Computed values

With RPBE on rescaled PBEsol geometries, we obtain for the (597) facet of cobalt disilicide (structure: fluorite (C1), reconstruction: none, vicinal to: (111), terrace termination: full Si-Co-Si layer, edge termination: lowest in PBEsol energy at mid-range μ, least coordinated atom: Si (CN 5), Si surplus over bulk and terraces: 1 per period) (remark: not checked against measurements) a vacuum work function of 4.9 eV. Calculations on an interstitial aluminum impurity in amorphous hydrogenated carbon (a-C:H, 36% H) (q = 0, cell-to-cell mean) with r2SCAN meta-GGA (remark: the glass is a bond-switching model) yield a Bader charge of Al in the initial state of the migration of 2.26 e, a total magnetic moment in the initial state of migration of 1 Bohr magnetons, a nearest-neighbor distance of Al in the initial state of migration of 1.79 angstrom and a network deformation energy of the glass in the initial configuration of the diffusion hop of 3.78 eV. With r2SCAN meta-GGA, we obtain for SiO2 (P41212) (α-cristobalite structure, in shear on (010) along [100], other stresses relaxed) (remark: past the peak, where the crystal may have given way; past the first instability in r2SCAN) a stored elastic energy under 56.9% shear deformation of 420.3 meV atom⁻¹. With RPBE, we obtain for a Si dangling bond (backed by three Si) near the interface of SiO2 on Si0.75Ge0.25(001) strained to Si (0.8 Å into the Si0.75Ge0.25 from interface 2, total charge 0, reaction: Si-F → bare Si + F in a nearby bond) (remark: one path at one site in one model; the bonds that change differ from those named; the products have a lower arrangement; not checked against measurements) a reverse reaction barrier of 0.11 eV and a reaction energy of 2.12 eV. With r2SCAN meta-GGA, we obtain for Cr on the Ga site in cubic gallium(III) phosphide (charge state -1, 4 unpaired electrons) (remark: rough, as its electronic state depends on the k-points) an on-site spring constant k_min of chromium in the most compliant direction of 9.3 eV/Å², a middle eigenvalue of the on-site force-constant matrix of Cr of 10.3 eV/Å² and a largest eigenvalue of the on-site force-constant matrix of Cr of 10.4 eV/Å². Calculations on an O atom (bonded to 2 In and 1 Ga; 2.92 Å from the defect) at interstitial H (charge -1; as a hydroxyl; nearest metals Ga at 2.4 Å, Ga at 2.5 Å, Ga at 2.5 Å, In at 2.9 Å and Ga at 3.2 Å) in In-Ga-O in the amorphous phase (In:Ga at. ratio 1:2) with r2SCAN meta-GGA (remark: not checked against measurements; a learned potential made the glass; metals trap two of the electrons, and in HSE06 such forms are almost never as stable as charge +1; without the cell's charged background, about 0.2 eV higher per unit of positive charge; with the core hole its sign may differ) yield an initial-state O 1s core-level binding energy shift relative to the O average in the defect-free film of -0.38 eV and an O 1s binding energy shift in the initial-state approximation, relative to the same atom without the defect of -0.20 eV. With HSE06 hybrid DFT, we obtain for Ta on the Ge site in Ge4Se3S (P-1) (ordered alloy, 2i site coordinated by 1 S and 2 Se, mean distance 2.53 Å) (remark: a charge may not be stable) a maximum stable charge state of 3 e and a minimum stable charge q_min of -2 e. Calculations on an O atom (bonded to 2 Si at 1.62 to 1.64 Å with an angle of 153°; 1.9 Å from the defect's centre; 1.0 Å into the amorphous SiO2 from the interface) at a Si vacancy (charge -1; spin moment 1 μB; 0.9 Å into the Si from the interface) in a stack of SiO2/Si(111) interface with r²SCAN ΔSCF on HSE06 geometries (remark: atoms' shifts narrowly missed their lab check; one small model of the interface; the mean of any spin-split line; the carrier is trapped on other atoms nearby) yield a ΔBE (O 1s, same atom, with defect minus without) of -0.24 eV. Calculations on the reaction Hf(N(CH3)2)4(NH2)* + H* → Hf(N(CH3)2)3(NH2)* + HN(CH3)2* on Hf/N-terminated HfN(100) with harmonic transition-state theory on optB88-vdW//rev-vdW-DF2 (remark: the same calculation in rev-vdW-DF2 missed its lab check on barriers; a much lower path may exist) yield a log₁₀(k_1/s⁻¹), forward step, per site with θ = 1 for each adsorbed reactant, T = 200 °C of -9.7, a log₁₀(k_1/s⁻¹), forward step, per site with θ = 1 for each adsorbed reactant, T = 300 °C of -5.7, a log₁₀(k_1/s⁻¹), forward step, per site with θ = 1 for each adsorbed reactant, T = 400 °C of -2.9 and a log10 of the reverse rate constant in s⁻¹ at 300 °C, per site at unit coverages of -3.8. With r2SCAN meta-GGA, we obtain for an In atom (bonded to 6 O at 2.11 to 2.44 Å) in In-Zn-O in the amorphous phase (In:Zn at. ratio 5:1) (pristine structure from quench run 7) (remark: such values missed their lab check, which had only other elements; a learned potential made the glass) a ¹¹⁵In NQCC (C_Q) of -175 MHz and a η_Q of 0.88. With HSE06 hybrid DFT, we obtain for interstitial Mo in wurtzite GaN (P63mc) (charge +1, spin 1/2, about C3v symmetry, nucleus: Ga with 4 N at 1.92 to 1.95 Å, 4.13 Å from the atom with the most spin, mean of 3 alike) (remark: the isotropic part lacks core polarization) a principal value of A(⁶⁹Ga) closest to zero of -5.18 MHz, a ⁶⁹Ga principal hyperfine coupling constant (second largest in magnitude) of -7.33 MHz and a ⁶⁹Ga principal hyperfine coupling constant (largest in magnitude) of -8.14 MHz. With TASK on r²SCAN geometries, we obtain for Zn-site-doped ZnO (P63mc, [V]/([V]+[Zn]) = 2.78%, N_V = 1.2×10²¹ cm⁻³) (neutral dopants in a periodic supercell, undoped r2SCAN lattice parameters, without SOC) (remark: the same calculation in HSE06 missed its lab check) an optical band gap widening of the undoped host with the same number of electrons in the rigid-band model of 1.281 eV, an electron optical mass (pristine host, rigid-band model, same carrier concentration) of 0.460 m_e and a bare plasma frequency ω_p of the pristine host under rigid-band n-type doping to the same carrier density of 1.88 eV. Calculations on interstitial H diffusion in Nb4N3 (I4/mmm) (tunneling neglected, fastest direction, which lies in the (001) plane, at 1 bar H2, assuming a dilute solution and no compound formation) with PBEsol + harmonic transition-state theory on rescaled r²SCAN geometries and vibrations (remark: not checked against measurements; a lower path may have been missed; beyond the dilute limit, so only a formal value) yield a log10 permeability in atoms/(m·s) at 100 °C of -16.4, a log10 permeability in atoms/(m·s) at 400 °C of -0.2 and a log10 permeability in atoms/(m·s) at 800 °C of 7.3. Calculations on the gas-phase abstraction Ru(PhEt)(chd) + F → Ru(cyclo[CH2CHCHCHCHCH])(PhEt) + HF (PhEt: ethylbenzene, chd: 1,3-cyclohexadiene) with transition-state theory with Eckart tunneling on ωB97M-V//ωB97X-D3(BJ) (remark: not checked against measurements; in ωB97M-V at 300 °C it's limited by collisions, so only an upper bound; overstated, as the saddle lies below the reactants) yield a log₁₀ reaction probability per collision (100 °C, high-pressure limit) of 0.0, a log₁₀ reaction probability per collision (200 °C, high-pressure limit) of 0.0, a log₁₀ reaction probability per collision (300 °C, high-pressure limit) of 0.0 and a log₁₀ reaction probability per collision (400 °C, high-pressure limit) of 0.0. Calculations on a Ga atom (bonded to 4 O; 3.96 Å from the defect) at an O vacancy (charge 0; the missing O was bonded to 3 In and 1 Zn; nearest metals In at 1.9 Å, In at 2.2 Å, Zn at 2.5 Å, In at 2.6 Å and Ga at 3.2 Å) in amorphous mixed oxide of indium, gallium and zinc in the atomic proportions 4:1:1 with HSE06 on r²SCAN geometries (remark: such values missed their lab check; a learned potential made the glass) yield a ⁷¹Ga quadrupole coupling constant (C_Q) of 23.2 MHz. Calculations on interstitial H in AlSb (F-43m) (charge +1, no free-carrier scattering, 1e20 defects/cm³) with PBEsol (partly with r²SCAN force constants) + T-matrix and Boltzmann transport (remark: the same calculation in r2SCAN missed its lab check on dopants that give free carriers; the defect's scattering is probably a little low; rough, as an atom is too loosely held to be harmonic) yield a lattice thermal conductivity κ_L at room temperature with the defect modeled as a massless force-constant perturbation of 24.2 W/m·K.